| compound | case | method | remark | result |
|---|---|---|---|---|
| diamond cubic Si | Ruᵢ, charge 0, spin 1, about Td symmetry, nucleus: Si with 4 Si at 2.35 to 2.36 Å, 4.73 Å from the atom with the most spin, mean of 4 alike | DD-PBE0 on HSE06 geometries | - | net spin within the atom's Voronoi cell -0.002 electrons |
| Mn solute at the (112̄3)[11̄00] STGB in hcp Ru | solute coverage 1.21 atoms/nm² | DFT (PBEsol) | the same calculation in r2SCAN missed its lab check | min. E_seg, E(most stable segregation site) − E(most stable site in bulk Ru) -0.20 eV |